Compound  Space group  System  Functional  Remark  Formation enthalpy [eV]
TaTi3Si4  Pmmm  neutral Ti-on-Ta antisite, 32-atom cell, from the pure elements  MACE-MPA-0 (machine-learned potential)  -  -0.67
ordered Ge$_{2.5}$Si$_{0.5}$N$_4$  #216  O$_{i}^{×}$ defect, 28-atom cell, from the pure elements  revPBE+D3(BJ)  doubtful: it includes the strain energy of another functional's geometry  1.19
YScIn2Al2N6  P3m1  neutral Al vacancy (site 2 of 2), 36-atom cell, from the pure elements  DFT (PBE)  doubtful: it includes the strain energy of another functional's geometry  7.07
Sn$_2$CdMgO$_6$  #146  O$_{i}^{×}$ defect, 40-atom cell, from the pure elements  DFT (PBE)  -  1.76
AgP$_2$  #14  Li$_{i}^{×}$ defect, 24-atom cell, from the pure elements  DFT (PBEsol)  -  0.46
rock-salt LaSe  Fm-3m  neutral La interstitial, 32-atom cell, La-rich  DFT (PBE)  -  5.00
ordered Hf$_{0.25}$Zr$_{0.75}$O$_2$  #121  V$_{Zr}^{×}$ defect (site 1 of 2), 24-atom cell, from the pure elements  DFT (PBEsol)  -  16.88
Ni$_3$CoSi$_8$  #221  Ni$_{i}^{×}$ defect, 24-atom cell, from the pure elements  r2SCAN meta-GGA  doubtful: it includes the strain energy of another functional's geometry  0.97
ScCl$_3$  #148  V$_{Cl}^{×}$ defect, under +1.5% of biaxial strain in the (0001) plane, 32-atom cell, Cl-rich  DFT (PBE)  doubtful: it includes the strain energy of another functional's geometry  3.61
HgRu$_2$Si  #123  Ru$_{Si}^{×}$ defect, 32-atom cell, from the pure elements  PET-OMat-S (machine-learned potential)  -  2.51
cubic CsO$_4$Cl  -  V$_{Cs}^{×}$ defect, 24-atom cell, from the pure elements  PW91  doubtful: it includes the strain energy of another functional's geometry  5.84
GeSi5N8  Pm  neutral Si vacancy (site 1 of 5), 28-atom cell, from the pure elements  PET-OMat-S (machine-learned potential)  -  11.11
GaInO$_3$  #161  V$_{Ga}^{×}$ defect, 40-atom cell, from the pure elements  SevenNet-l3i5 (machine-learned potential)  -  8.32
Ti2TaVSi4  Pmm2  neutral Si-on-Ti antisite (next to 8 Si and 4 V), 32-atom cell, from the pure elements  DFT (PBE)  -  2.03
Ga3Al2P4As  Imm2  neutral Al-on-P antisite (next to 3 Al and 1 Ga), 30-atom cell, from the pure elements  DFT-LDA  doubtful: it includes the strain energy of another functional's geometry  3.70
SnTiZr$_2$S$_8$  #12  Sn$_{S}^{×}$ defect (next to 1 Sn and 2 Zr), 24-atom cell, from the pure elements  PET-OMat-S (machine-learned potential)  -  0.74
ordered TiSi$_{0.5}$Ge$_{0.5}$  #47  V$_{Ge}^{×}$ defect, 32-atom cell, from the pure elements  DFT-LDA  doubtful: it includes the strain energy of another functional's geometry  2.36
SnPb$_2$S$_2$Se  #156  S$_{Pb}^{×}$ defect (next to 3 S and 3 Se), 24-atom cell, from the pure elements  RPBE  doubtful: it includes the strain energy of another functional's geometry  2.59
W2MoSi6  C222  neutral H interstitial, 36-atom cell, from the pure elements  DFT (PBEsol)  doubtful: it includes the strain energy of another functional's geometry  1.88
Zr2PtNiSn2  R3m  neutral Sn vacancy (10-fold site), 24-atom cell, from the pure elements  DFT (PBEsol)  -  4.87
SnZnO$_3$  #155  Zn$_{Sn}^{×}$ defect, 40-atom cell, from the pure elements  DFT (PBEsol)  -  4.02
Al  -  N$_{i}^{×}$ defect, 36-atom cell, from the pure elements  r2SCAN meta-GGA  doubtful: it includes the strain energy of another functional's geometry  -1.12
Al$_8$Cu$_3$Rh  #5  V$_{Al}^{×}$ defect (site 4 of 4), 36-atom cell, from the pure elements  WC  doubtful: it includes the strain energy of another functional's geometry  2.01
ordered Cd$_{0.25}$Zn$_{0.75}$O  #156  V$_{Zn}^{×}$ defect (site 1 of 3), 32-atom cell, from the pure elements  revPBE+D3(BJ)  doubtful: it includes the strain energy of another functional's geometry  5.71